Calculated properties

With r²SCAN+rVV10, we obtain for the etch step *Rh + *Br → RhBr(g) (the Rh is an adatom, and takes Br from the terrace) on Rh(111) with 1.0 Br per nm² on its terrace (0.99 nm² cell) (remark: r2SCAN+rVV10's magnetism here may be an artefact) a r(Rh-Br) at the TS, bond formed of 2.99 Å, a length of the shortest of 3 scissile Rh-Br bonds in the transition-state geometry of 2.54 Å, a length of the longest of 3 scissile Rh-Br bonds in the transition-state geometry of 4.23 Å and a lower bound for the TS imaginary mode (magnitude) of 44 cm⁻¹.